Calculated properties

[HLE17] LiNbO3-type magnesium titanate in R3c, #161: hole mass (harmonic mean over directions) = 2.199 m_e
[r2SCAN] MgTiTeO6 in P312 (remark: doubtful): hole mass (harmonic mean over directions) = 2.511 m_e
[WC] SrMgSe4 in I222, #23: hole mass (harmonic mean over directions) = 0.605 m_e
[r2SCAN] InGa6P4Sb3 in Cm, #8: hole mass (harmonic mean over directions) = 0.133 m_e
[PBEsol] Na2MgSiSe4 in I-42m, #121: hole mass (harmonic mean over directions) = 0.793 m_e, shear modulus (Hill average) = 13.26 GPa, Young's modulus (Hill average) = 34.73 GPa, elastic constant C11 = 41.29 GPa, elastic constant C12 = 24.92 GPa
[r²SCAN+D3(BJ)-ATM] Ca2BiSbO6 in R-3, #148 (remark: doubtful): hole mass (harmonic mean over directions) = 1.725 m_e
[HSE06+D3(BJ)] AsSe3S2F in P1, #1: hole mass (harmonic mean over directions) = 0.608 m_e, shear modulus (Hill average) = 8.65 GPa, Young's modulus (Hill average) = 21.93 GPa, highest zone-centre vibration of the computed cell = 569.5 cm⁻¹, Poisson's ratio (Hill average) = 0.267
[PBEsol] Ag2ZnSiS2Se2 in Fmm2, #42: hole mass (harmonic mean over directions) = 0.631 m_e, shear modulus (Hill average) = 20.17 GPa, Young's modulus (Hill average) = 54.97 GPa, highest zone-centre vibration of the computed cell = 458.8 cm⁻¹, Poisson's ratio (Hill average) = 0.363, longitudinal speed of sound in a polycrystal = 4.302 km/s
[mBJ] BeAl2SiN4 in I-42m (remark: doubtful): hole mass (harmonic mean over directions) = 0.793 m_e
[r²SCAN+rVV10] Pb3Sn2SeTe4 in I4mm, #107 (remark: doubtful: the gap is so narrow that the bands may be inverted): hole mass (harmonic mean over directions) = 0.137 m_e
[LDA] Ba3Lu2Se6 in I4/mmm, #139: hole mass (harmonic mean over directions) = 0.511 m_e
[PBEsol] Al7P4As3 in R3m, #160: hole mass (harmonic mean over directions) = 0.306 m_e, shear modulus (Hill average) = 43.01 GPa, Young's modulus (Hill average) = 109.5 GPa, elastic constant C11 = 146.2 GPa, elastic constant C12 = 51.97 GPa
[PBEsol] YScAlN3 in P3m1, -1% uniaxial strain along [0001] (remark: doubtful: the gap is so narrow that the bands may be inverted): hole mass (harmonic mean over directions) = 0.431 m_e
[r²SCAN+D3(BJ)-ATM] CsKIn2Cl6 in R3, #146: hole mass (harmonic mean over directions) = 1.177 m_e, highest zone-centre vibration of the computed cell = 264.3 cm⁻¹
[PBEsol] LiCuHfBr6 in R3: hole mass (harmonic mean over directions) = 1.505 m_e, shear modulus (Hill average) = 5.89 GPa, Young's modulus (Hill average) = 14.76 GPa, highest zone-centre vibration of the computed cell = 259.1 cm⁻¹
[r2SCAN] CuNbF6 in Fm-3m, #225 (remark: doubtful): hole mass (harmonic mean over directions) = 2.669 m_e
[r2SCAN] In2AlGaS4 in C2, #5 (remark: doubtful: this method may have relaxed the cell to another structure than the given one): hole mass (harmonic mean over directions) = 0.828 m_e
[rMGGAC] Na2AgCl3 in Immm, #71 (remark: doubtful): hole mass (harmonic mean over directions) = 1.587 m_e
[PBEsol] ZnN6 in C2, #5: hole mass (harmonic mean over directions) = 1.806 m_e, shear modulus (Hill average) = 7.42 GPa, Young's modulus (Hill average) = 19.39 GPa, Poisson's ratio (Hill average) = 0.307, longitudinal speed of sound in a polycrystal = 3.258 km/s, transverse speed of sound in a polycrystal = 1.720 km/s
[WC] CsKScBiS4 in P2/m: hole mass (harmonic mean over directions) = 0.804 m_e
[r²SCAN+rVV10] Rb2AuAs in Cmcm, #63: hole mass (harmonic mean over directions) = 1.445 m_e
[r2SCAN] K5AuI2Br2 in Cm, #8: hole mass (harmonic mean over directions) = 4.307 m_e, highest zone-centre vibration of the computed cell = 135.2 cm⁻¹, energy of mixing from K5AuI4 and K5AuBr4 in the C2/m structure = 4.984 meV/atom
[r2SCAN] BaSrLaTaO6 in Cm (remark: doubtful): hole mass (harmonic mean over directions) = 3.285 m_e
[r2SCAN] MgGaScSe2Te2 in C2, #5: hole mass (harmonic mean over directions) = 0.831 m_e